Calculated properties

Hf5N5O2 [C2/m] was studied in r²SCAN, where its density of states N(E) averaged over approximately EF ± 0.4 eV equals 0.101 states/eV per atom.
Within LDA, a neutral Ga vacancy (site 4 of 4) in Ga6SbBi5 [Pmm2, orthorhombic] (24-atom cell) is found to have a density of states N(E) averaged over approximately EF ± 0.4 eV of 0.357 states/eV per atom.
Within LDA, As substituting for Si (10-fold site) in RuPdSi4 [R-3m, rhombohedral] (1 in 16) is found to have a density of states N(E) averaged over approximately EF ± 0.4 eV of 0.345 states/eV per atom.
Within GFN1-xTB (tight binding), a neutral W vacancy in NbWS4 [P-6m2, hexagonal] (24-atom cell) is found to have a density of states N(E) averaged over approximately EF ± 0.4 eV of 0.716 states/eV per atom.
Cu substituting for Ni in NiS [R-3m, rhombohedral] (1 in 14) was studied in PW91, where its density of states N(E) averaged over approximately EF ± 0.4 eV equals 0.644 states/eV per atom, its spin polarization near the Fermi level equals 0.19 %, its total magnetization of the cell equals 0.349 μ_B and its maximum site-projected spin moment equals 0.410 μ_B.
Within GGA-PBEsol, neutral Ge on the Ga site in ordered LiGaSi0.5Ge0.5 [P-4m2, tetragonal] (24-atom cell) is found to have a density of states N(E) averaged over approximately EF ± 0.4 eV of 0.181 states/eV per atom.
Within GGA-PBE, In substituting for Au in Au2CuSn3 [R-3c, rhombohedral] (25% In) is found to have a density of states N(E) averaged over approximately EF ± 0.4 eV of 0.382 states/eV per atom.
A neutral W vacancy in WAs2 [C2/m] (36-atom cell) was studied in GGA-PBEsol, where its density of states N(E) averaged over approximately EF ± 0.4 eV equals 0.404 states/eV per atom.
In substituting for Ge (next to 5 Ge and 5 W) in WGeSi [Amm2, orthorhombic] (1 in 8) was studied in r²SCAN, where its density of states N(E) averaged over approximately EF ± 0.4 eV equals 0.208 states/eV per atom.
CoNi2Si6 [P-3m1, trigonal] was studied in LDA, where its density of states N(E) averaged over approximately EF ± 0.4 eV equals 0.213 states/eV per atom.
Neutral Bi on the Ga site (next to 2 As and 2 Bi) in Ga3AsBi2 [Cm, monoclinic] (30-atom cell) was studied in GGA-PBEsol, where its density of states N(E) averaged over approximately EF ± 0.4 eV equals 0.103 states/eV per atom.
Al substituting for Si (site 6 of 7) in ordered W0.75Mo0.25Ge0.25Si1.75 [Pm, monoclinic] (14.3% Al) was studied in GGA-PBEsol, where its density of states N(E) averaged over approximately EF ± 0.4 eV equals 0.247 states/eV per atom.